Zr9Mo4Co(10-13) slab (space group P6_3/mmc), nonmagnetic calculation / r2SCAN meta-GGA / surface energy 2.15 J/m²